polar orthorhombic (Pca21) Hf0.5Zr0.5O2 with Sr on 3.12% of the cation sites and compensating vacancies on 1.56% of the O sites, (001) film at -1% biaxial strain, one quasi-random Zr16Hf15SrO63 cell, lowest unconstrained path found for polarization reversal in 32 formula units / GGA-PBEsol (remark: not checked against measurements) / switching barrier: 29.3 meV per formula unit
zinc-blende ZnSe (F-43m), Bi on Se's site / DD-RSH-CAM (remark: this method missed its lab check on levels) / zero phonon line (hole capture at charge -1): 1.60 eV / relaxation energy (hole capture at charge -1): 0.38 eV / mean phonon energy (hole capture at charge -1): 23 meV / lower bound on the Huang Rhys factor (hole capture at charge -1): 16.6 / classical barrier to nonradiative capture (hole capture at charge -1): 0.96 eV / emission peak if radiative (hole capture at charge -1): 1.21 eV
bare anatase TiO2(101), ordered monolayer of C6H6O (R-OH → RO* + H*, R = phenyl, H* on a surface anion) / r2SCAN+rVV10 on rev-vdW-DF2 geometries (remark: not checked against measurements; a small difference, which magnifies errors) / reaction energy per added molecule (on going from 2.58 to 3.45 per nm², negative if favourable): -1.5 eV / reaction energy per added molecule (on going from 3.45 to 5.17 per nm², negative if favourable): -0.8 eV
a-InGaZnO (In:Ga:Zn = 3:2:1), Ga atom (bonded to 4 O; 3.72 Å from the defect) at interstitial H (charge +1; as a hydroxyl; nearest metals Zn at 2.4 Å, In at 2.5 Å, Zn at 2.5 Å, Ga at 2.6 Å and Zn at 2.7 Å) / HSE06 on r2SCAN geometries (remark: such values missed their lab check; a learned potential made the glass) / quadrupole coupling C_Q of ⁷¹Ga: -19.7 MHz
Ir(hfac) adsorbed on Ir(100), hfac: hexafluoroacetylacetonate / rev-vdW-DF2 / shortest bond from adsorbate Ir to surface Ir: 2.46 Å / shortest bond from adsorbate C to surface Ir: 2.14 Å / shortest bond from adsorbate O to surface Ir: 2.12 Å / Ir-O bond length within the adsorbate: 1.94 Å / longest O-C bond length within the adsorbate: 1.40 Å / longest C-C bond length within the adsorbate: 1.55 Å
tetragonal (P42/nmc) HfO2 with Se on 1.56% of the anion sites, stress-free, Hf32O63Se cell / HSE06 on r2SCAN+rVV10 geometries (remark: the same calculation in r2SCAN+rVV10 missed its lab check; the tetragonal cell is distorted, and is tetragonal only on average) / energy relative to the polar Pca21 phase: 55.6 meV per formula unit
β-Si$_{3}$N$_{4}$(0001) passivated by 6.0 NH$_{2}$ and 6.0 NH per nm², etch step (*N)2(*NH)Si(NH2) + HF(g) + H2O(g) → (*N)2(*NH)SiF + H2O(g) + NH3(g) (HF replacing NH2, with H2O as the proton's relay), A = 1.50 nm² per surface cell / ωB97M-V//r2SCAN+rVV10 (remark: not checked against measurements) / co-adsorption energy of both molecules before reaction (negative if bound): -1.31 eV / reaction energy (from the separated reactants to the separated products): -0.99 eV / reaction energy (from the separated reactants to the adsorbed products, before desorption): -1.82 eV / desorption energy of both gaseous products: 0.83 eV
Te-doped BP (F-43m, 3.12% of P sites substituted, 1.3×10²¹ cm⁻³), periodic charge-neutral doping, pristine r2SCAN lattice constants, SOC not included / HSE06 on r2SCAN geometries (remark: this method missed its lab check) / calculated change in the band gap (undoped host with as many electrons in jellium): -0.033 eV / optical effective mass (undoped host with as many electrons in jellium): 0.407 m_e / unscreened plasma energy (undoped host with as many electrons in jellium): 2.13 eV
aluminum nitride, $\mathrm{P_{Al}}$, spin state with total moment 1 μB for defect charge +1 and 0 μB for defect charge 0, metastable form of the defect at charge 0 / HISS (remark: one charge is never the lowest (negative U); such values missed their lab check) / vertical emission energy if radiative (electron capture at charge +1): 0.12 eV / vertical photoionization energy (electron release from charge 0): 4.80 eV / vertical emission energy if radiative (hole capture at charge 0): 1.82 eV / vertical photoionization energy (hole release from charge +1): 6.50 eV
amorphous indium-gallium oxide (1:5 In:Ga), O atom (bonded to 3 Ga; 2.71 Å from the defect) at an O vacancy holding one H (charge +1; as H on metal; the missing O was bonded to 1 In and 2 Ga; nearest metals Ga at 1.6 Å, Ga at 2.0 Å, In at 2.5 Å, Ga at 3.3 Å and Ga at 3.6 Å) / LAK on r2SCAN geometries (remark: such values missed their lab check; a learned potential made the glass) / quadrupole coupling C_Q of ¹⁷O: 4.16 MHz
silicon, $\mathrm{As_{Si}}$-$\mathrm{Te_{Si}}$ associate, μ$_{tot}$(q = +2) = 1 μB, μ$_{tot}$(q = +1) = 0 μB / r²SCAN (remark: it has rearranged away from the named sites; the pair isn't bound at some charges; one charge would lose its carrier to a band; this method missed its lab check) / transition level above valence band (+2/+1): -0.12 eV / transition level below conduction band (+2/+1): 0.89 eV
lone Mo adatom on the Cr-alloyed Cu(100) surface, with Cr in 25% of top-layer sites / GGA-PBEsol (remark: functionals disagree on its spin; the added element's arrangement is assumed) / distance to the nearest Cr atom (at its lowest site): 1.89 Å / height above the clean surface's outermost atom (at its lowest site): 1.36 Å / Bader charge (at its lowest site): 0.23 e / magnitude of its Hirshfeld spin moment (at its lowest site): 0.46 μB